Calculated properties

| crystal | symmetry | experimental value | functional | cohesive energy by AFQMC [eV per atom] | share of the cohesive energy that comes from correlation [%] |
|---|---|---|---|---|---|
| zinc blende boron nitride | - | cohesive energy 6.8 eV per atom (zincblende) | AFQMC on cohesion (with the RPA's size correction) | 6.79 | 30 |
| InBr (indium(I) bromide) | P4mm | - | AFQMC on cohesion (with the RPA's size correction) | 2.75 | 45 |